r2SCAN+rVV10 gives the reaction Ta(NtBu)(NMe2)3 → Ta(NtBu)(NMe2)2* + NMe2* (Ta(NtBu)(NMe2)3 = (tert-butylimido)tris(dimethylamido)tantalum) at a full inhibitor layer of aniline (bound by aniline → C6H6N* + ½ H2; 2.7 per nm²) on W (110), bare (1.48 nm² surface unit cell) (remark: the inhibitors move aside, over an unknown barrier) a r‡(Ta–N) for the reacting atoms of 3.21 Å and a r‡(N–W) for the reacting atoms of 2.33 Å.